Calculated properties

[transition-state theory on HSE06-D3(BJ)//r2SCAN+rVV10 with a ωB97M-V cluster correction] otherwise hydrogen-covered silicon (110) surface, reaction Ge2H6(g) → Ge2H5* + H* (dissociative adsorption) at two bonded surface atoms (bare Si and bare Si), 1.25 nm² cell (remark: r2SCAN+rVV10 missed its lab check on barriers): log₁₀ of the rate of crossing the barrier from the gas, per free site, in s⁻¹, at p = 1 Torr and T = 400 °C = 1.0, log₁₀ of the rate of crossing the barrier from the gas, per free site, in s⁻¹, at p = 1 Torr and T = 600 °C = 1.2, log₁₀ of the rate of crossing the barrier from the gas, per free site, in s⁻¹, at p = 1 Torr and T = 800 °C = 1.4, log₁₀ of the rate of crossing the barrier from the gas, per free site, in s⁻¹, at p = 1 Torr and T = 1000 °C = 1.5, log10 of the rate constant in s⁻¹ from the adsorbed state at 400 °C = 8.2, log10 of the rate constant in s⁻¹ from the adsorbed state at 600 °C = 9.2
[transition-state theory on HSE06-D3(BJ)//r2SCAN+rVV10 with a CCSD(T) cluster correction] α-cristobalite SiO2(101) with 4.9 F per nm², etch step (*O)3SiF + H(g) → (*O)2SiHF + *O• (H• breaking the Si-O back bond, from the Si side), 1.63 nm² cell (remark: this method missed its lab check on barriers; a lower path may exist; semilocal DFT tends to lower or remove radicals' barriers; the saddle may be that of another motion): base-10 logarithm of the reaction rate in s⁻¹ per unoccupied site, starting from the gaseous reactant at 1 Torr and 25 °C = -31.5, base-10 logarithm of the reaction rate in s⁻¹ per unoccupied site, starting from the gaseous reactant at 1 Torr and 250 °C = -15.8, base-10 logarithm of the reaction rate in s⁻¹ per unoccupied site, starting from the gaseous reactant at 1 Torr and 600 °C = -7.5